First-principles data

Crystal & Case & Method & Remark & Mean internuclear distance r of the bonds taking part in the stretch [Å] \\
\hline
alpha-cristobalite SiO$_{2}$ (101) surface carrying 4.9 × 10¹⁴ single silanols/cm² & band of the C-H stretch of CH bonded to two C and Ru (the lower in wavenumber of 2 such; 3 modes per cell) at the reacting site after the step Ru(chd)(CO)3 → Ru(chd)(CO)2* + CO (chd = 1,3-cyclohexadiene), cell area 1.6 nm² & PBEsol & the product may have lower forms & 1.098 \\
β-Si$_{3}$N$_{4}$(0001) surface terminated with 6.0 NH$_{2}$ and 6.0 NH per nm² & band of the symmetric Si-N stretch of NH bonded to two Si (mixed with the antisymmetric Si-O stretch of O bonded to C and Si; the lower in wavenumber of 2 such; one mode per cell) at the reacting site after the step N-H* + Si(nPr)(OMe)3 → N-Si(nPr)(OMe)2* + MeOH, cell area 1.5 nm² & PBEsol & the product may have lower forms & 1.731 \\